| compound | symmetry | system | functional | remark | result |
|---|---|---|---|---|---|
| amorphous InGaZnO4 with 6.9 OH per nm² | - | N atom (in C8H23N2Si; bonded to 2 C and Si, and to Ga of the surface) of reacted SiH2(NEt2)2 (turned into C8H23N2Si (with H from the slab, on Ga and O)), coverage 0.43 per nm² | r2SCAN+rVV10 | one small patch, and a learned potential made the glass; the surface is metastable, as it has a lower form; other products may be lower | shortest bond length N-C 1.49 Å; longest bond length N-C 1.50 Å; bond length N-Si 2.01 Å; bond length N-Ga (to the surface) 1.98 Å; height above the adsorbate-free surface's top heavy atom 0.8 Å |
| pristine hexagonal-phase La2O3(0001) slab after HF adsorption at 1.7 per nm² | - | simulation cell with a 1.20 nm² cross-section parallel to the surface | RPBE//r2SCAN+rVV10 | a rebuilt layer, which a real surface needn't reach | shift of the vacuum level from the unmodified surface (against the potential deep in the slab) -0.07 eV |
| Al(CH3)2Cl on Al-precovered (17.1 nm⁻²), Al-terminated Al3Ti(110) | - | 1.4 nm² of surface per periodic cell | rev-vdW-DF2 | this method missed its lab check on clean surfaces | adsorption energy (negative if bound) -0.93 eV |
| amorphous phase of In-Ga-Zn-O with 1:1:4 cation stoichiometry | - | O atom (bonded to 2 In and 2 Zn; 3.31 Å from the defect) at an O vacancy (charge +2; the missing O was bonded to 2 In and 2 Zn; nearest metals Zn at 2.2 Å, Zn at 2.2 Å, Ga at 2.7 Å, In at 2.8 Å and In at 2.9 Å) | r2SCAN | not checked against measurements; a learned potential made the glass; without the cell's charged background, about 0.2 eV higher per unit of positive charge; with the core hole its sign may differ | initial-state O 1s binding-energy shift (relative to its element's mean in the defect-free film) -0.17 eV; initial-state O 1s binding-energy shift (relative to the same atom without the defect) -0.17 eV |
| pristine NiSi(010) in the Pnma setting with b as the smallest lattice parameter | - | intact adsorbed CpH, adsorption density 0.89 nm⁻² | r2SCAN on r2SCAN+rVV10 geometries | the thin slab distorts; the surface is metastable, as it has a lower form | work function with the adsorbate 4.19 eV |
| sapphire (Al2O3) | - | Cl_O–Hf_Al complex, q = +1, S = 1/2, approximately C1 symmetry | HSE06 | - | net spin on all the Al atoms 0.05 electrons; net spin on all the Cl atoms 0.06 electrons; net spin on all the Hf atoms 0.63 electrons; net spin on all the O atoms 0.26 electrons |
| Si vacancy near the interface of Hf0.5Zr0.5O2/SiO2 on (001)-oriented Si | - | 1.7 Å into the Si from interface 1 (upper Si(001) face against SiO2), 4 Si-bonded site, EF at VBM(Si), Si reservoir | HSE06 | one site in one model; includes a wider rearrangement of the stack; not checked against measurements | formation energy (charge 0) 2.99 eV; formation energy (charge -1) 4.33 eV |
| ordered Hf0.5Zr0.5O2 | Pc | Y_Hf center, polar orthorhombic phase, Hf and Zr in alternate (001) planes, charge +1, spin 1, about C1 symmetry, nucleus: Hf with 7 O at 2.01 to 2.20 Å, 2.2 Å from the atom with the most spin | HSE06 | a lower, rearranged state exists; the defect's images may have set the spin's place; the isotropic part lacks core polarization | principal ¹⁷⁷Hf hyperfine value (smallest in size) -13.8 MHz; principal ¹⁷⁷Hf hyperfine value (middle in size) -14.4 MHz; principal ¹⁷⁷Hf hyperfine value (largest in size) -15.3 MHz |
| the reaction Co(tmeda)(C2H4)* → Co(C2H4)* + tmeda* on Co(0001) | - | tmeda: tetramethylethylenediamine | harmonic transition-state theory on RPBE//rev-vdW-DF2 | the barrier may be too low, as DFT didn't follow the whole path | log10 of the forward rate constant in s⁻¹ (200 °C) -0.4; log10 of the forward rate constant in s⁻¹ (300 °C) 1.9; log10 of the forward rate constant in s⁻¹ (400 °C) 3.6; log10 of the backward rate constant in s⁻¹ (300 °C, per site at unit coverages) 2.6 |
| regular O atom near the interface of nitrided SiO2 on the polar faces of 4H-SiC | - | 0.6 Å into the amorphous SiO2 from interface 2, the C face, (000-1), of 4H-SiC against nitrided SiO2, total charge +1, reaction: H in a bond of the channel → H on the interface's O | r2SCAN | one path at one site in one model; not checked against measurements | forward barrier 1.32 eV; reverse barrier 2.24 eV; reaction energy (final less initial state) -0.92 eV |
| monoclinic HfO2 | P21/c | In on Hf's site next to a vacancy of O, in its lowest form at each charge | DD-r2SCAN | the supercell may bias an open shell's anisotropy; not checked against measurements | lowest principal value of the elastic dipole (positive if it expands the crystal) (charge +2, Fermi level at the valence band top) 0.7 eV; middle principal value of the elastic dipole (positive if it expands the crystal) (charge +2, Fermi level at the valence band top) 2.4 eV; highest principal value of the elastic dipole (positive if it expands the crystal) (charge +2, Fermi level at the valence band top) 6.9 eV |
| amorphous InGaO_x (In/Ga = 1/5) | - | O atom (neighbours Ga at 1.87 Å (which has 4 O), Ga at 1.97 Å (4 O), In at 2.27 Å (5 O), In at 2.47 Å (6 O); 1.48 Å from the defect) at an O vacancy (charge +2; the missing O was bonded to 3 Ga; nearest metals Ga at 1.6 Å, Ga at 2.0 Å, Ga at 2.1 Å, In at 2.9 Å and Ga at 3.6 Å) | HSE06 ΔSCF on r2SCAN geometries | not checked against measurements; a learned potential made the glass; without the cell's charged background, about 0.2 eV higher per unit of positive charge | core-level O 1s binding-energy shift (relative to its element's mean in the defect-free film) 0.74 eV |
| extra rhodium atom in CH2-bridged organosilicate glass (SiCOH) with a CH2 bridge fraction of 0.25 | - | charge state q = +1, lowest-energy site per supercell, averaged over supercells | r2SCAN | the glass is a bond-switching model | Bader charge of Rh 0.49 e; net spin moment 1.3 μB |
| amorphous InGaO_x (In/Ga = 1/1) | - | In atom (bonded to 5 O at 2.09 to 2.20 Å), defect-free, melt-quenched sample 6 | r2SCAN with semicore states | such values missed their lab check, which had only other elements; a learned potential made the glass | quadrupole coupling C_Q of ¹¹⁵In 212 MHz |
| a-Ga2O3 | - | Ga atom (bonded to 5 O; 3.78 Å from the defect) at interstitial H (charge -1; as a hydroxyl; nearest metals Ga at 2.4 Å, Ga at 2.5 Å, Ga at 2.7 Å, Ga at 2.7 Å and Ga at 2.8 Å) | HSE06 on r2SCAN geometries | such values missed their lab check; a learned potential made the glass; metals trap two of the electrons; the sign means little, as η is near 1 | quadrupole coupling C_Q of ⁷¹Ga -22.6 MHz |
| amorphous Ni30Al45O25 | - | melt-quenched | PBEsol | its elements have begun to separate, so it may depend on the cell's size; a learned potential made the glass | typical distance from O to the nearest O 2.59 Å; typical distance from O to the nearest Ni 3.26 Å; typical distance from O to the nearest Al 1.78 Å; typical distance from Ni to the nearest Ni 2.42 Å; typical distance from Ni to the nearest Al 2.35 Å; typical distance from Al to the nearest Al 2.71 Å |
| initially clean asymmetric-dimer Si(100)-p(2×2) with H added to a coverage of 1.7 × 10¹⁴ atoms/cm² | - | recoil ejection of H from the surface, primary knock-on atom H in the topmost position, 1 H–Si bond to the slab, directed along the normal toward vacuum, 1.18 nm² cell, 0 K | r2SCAN molecular dynamics | this method missed its lab check on differences between elements' cohesive energies | threshold recoil energy 3.59 eV; ratio of the threshold recoil energy to the frozen-atom removal energy 1.03 |
| cubic Mo | Im-3m | pair of substitutional Cu and Cl atoms on the Mo sublattice, cell with 108 lattice sites, actual separation 4.12 Å, nominal site separation 4.46 Å, 3 mutual host neighbours | r2SCAN | - | change in the relaxation volume on pairing 0.2 Å³; largest displacement of a host atom 0.09 Å; Bader charge of Cu -0.38 e; shortest Cu-Mo distance 2.75 Å; displacement of Cu off the lattice site 0.01 Å; Bader charge of Cl -0.79 e |
| single In adatom on suspended graphene with one C vacancy, biaxially stretched by 2% | - | - | r2SCAN+rVV10 | this method missed its lab check | binding energy (at its deepest site, against the free atom, positive if bound) 2.91 eV; energy relative to the free atom (at the transition state for passing through) 0.01 eV; energy relative to bulk In (at its deepest site) -0.27 eV; energy relative to bulk In (at the transition state for passing through) 2.65 eV; energy relative to an adatom on the pristine sheet (at its deepest site) -1.79 eV; energy relative to an adatom on the pristine sheet (at the transition state for passing through) 1.14 eV |
| tetragonal ZrSiO4 | I4_1/amd | interstitial K diffusion, path: the lowest for long-range travel along one line, charge +1 | PBEsol | not checked against measurements | migration barrier 0.03 eV; migration volume (positive if pressure raises the barrier) 0.7 Å³; slope of the migration barrier with tensile biaxial strain in the (001) plane -18 meV/%; slope of the migration barrier with tensile strain under uniaxial stress along [100] -8 meV/% |
| Cl elimination from adsorbed SiHCl3 to adsorbed SiHCl2 on Si-terminated TaSi2(10-12) already carrying 7.9 Cl/nm² | - | 1.53 nm² of surface per periodic cell | harmonic transition-state theory on rev-vdW-DF2 | this method missed its lab check on clean surfaces' barriers; the surface itself rearranges; the layer rearranges into a lower form than its reference; the layer has a lower arrangement that the search missed; counts from the reactant's rearranged layer; the top may be too high, as its layer is in a higher form than the reactant's; may include a further rebuilding of the surface; may be too fast, as any rise to the separated fragments isn't counted | log10 of the forward rate constant in s⁻¹ (200 °C) -7.1; log10 of the forward rate constant in s⁻¹ (300 °C) -3.9; log10 of the forward rate constant in s⁻¹ (400 °C) -1.6 |
| the reaction cyclo[C(CH3)CH(O)CHCCH]* → cyclo[C(CH3)CCCHCH(O)]* + H* on Ir(100) | - | - | rev-vdW-DF2 | - | C-H distance in the transition state (breaking bond) 1.57 Å; magnitude of the transition state's imaginary frequency (rigid slab) 865 cm-1; net Bader charge on the adsorbate in the transition state -0.83 e; zero-point correction to the forward barrier -0.13 eV |
| interstitial B at the coincidence interface of tetragonal MoSi2(110) with TiN(001) | - | one solute atom per 1.06 nm², matched at 6:12 surface cells, rotated by 1.7°, TiN strained by 2.7% and -3.8% | r2SCAN | not checked against measurements; an idealized interface, with no sites tried inside the TiN | free-surface segregation energy from an interstitial site in bulk MoSi2 (negative if bound) (solute on the TiN fracture surface) -0.30 eV |
| cuprite Cu2O | - | Cl_O–Cl_O complex, global-minimum configuration found for each charge state | HSE06 | the supercell may bias an open shell's anisotropy; not checked against measurements | transition level above the valence band top at a hydrostatic volume change of -1.5% (+1/0) 0.785 eV; transition level above the valence band top at -2% biaxial strain in the (001) plane in the most favourable orientation (+1/0) 0.828 eV; transition level above the valence band top at -1% strain under uniaxial stress along [110] in the most favourable orientation (+1/0) 0.947 eV; transition level above the valence band top at +1% strain under uniaxial stress along [110] in the most favourable orientation (+1/0) 0.991 eV |